## MgO in Fm-3m, Os on Mg's site, charge +1, spin 1/2, about D4h symmetry, nucleus: Mg with 6 O at 2.07 to 2.13 Å, 3.02 Å from the atom with the most spin, mean of 4 alike
PBEsol on HSE06 geometries results
remark: the isotropic part lacks core polarization
isotropic hyperfine constant a(²⁵Mg): -2.33 MHz
anisotropic ²⁵Mg hyperfine coupling constant b (A∥ = a + 2b): -0.22 MHz